Simulation summary

crystal & space group & case & experimental value & theory & result \\
\hline
silica & Ama2, #40 & - & SiO2 (low-temperature quartz, P3121): refractive index = 1.547 (at 589 nm, mean index); SiO2 (α-quartz, P3121): exciton binding energy = 0.6 eV (single crystal, approximate, absorption edge minus first exciton peak) & HSE06+BSE & electron–hole binding energy of the lowest direct excitonic state 1.447 eV; n_BSE(589 nm) 1.504 \\
Hf3NbS8 & P-3m1, #164 & - & - & LDA & mean density of states in a window of roughly ±0.4 eV centred on E_F 0.297 states/eV per atom \\
MgCu4Te2Se3 & P1 & - & - & PBEsol & mean density of states in a window of roughly ±0.2 eV centred on E_F 0.667 states/eV per atom \\
Cd2MgZn3Se6 & P1, #1 & - & - & r²SCAN+D3(BJ) & direction-averaged hole mass m_h (harmonic mean) 0.314 m0 \\
Sc2SbSe & R-3m & - & - & PBEsol & formation energy -1.3 eV per atom \\
Pd3In & Pm-3m, #221 & +1.6% uniaxial deformation along [110], cell otherwise fixed & - & WC & mean density of states in a window of roughly ±0.2 eV centred on E_F 0.818 states/eV per atom; Fermi velocity averaged over the Fermi surface 3.477 10⁵ m/s; energy relative to the unstrained structure 3.022 meV per atom; σ (uniaxial, tension positive) 3.664 GPa \\
ScGeTe & P4/nmm, #129 & - & - & TM & mean density of states in a window of roughly ±0.2 eV centred on E_F 0.467 states/eV per atom \\
Cu2As & Fm-3m, #225 & cell parameters taken from Rh2As & - & PBEsol & calculated band gap 0.0 eV \\
MgSc2GeN4 & I-42m, #121 & cell parameters taken from MgSc2SiN4 & - & HSE06 & calculated smallest direct gap 4.401 eV \\
SrMg5P4 & P-3m1, #164 & - & - & SevenNet-0+D3(BJ) (machine-learned potential) & lowest optical phonon frequency at Γ (imaginary shown as negative) 74.97 1/cm \\
TiGeSi & F222 & - & - & r2SCAN & a-axis length 4.903 Å; unit-cell edge length b 8.433 Å; lattice parameter c 8.643 Å; mass density 5.524 g/cm3; mean NN distance 2.578 Å \\
MnPd2In & Fm-3m & at 10 GPa & - & LDA & average volume per atom 14 Å^3/atom \\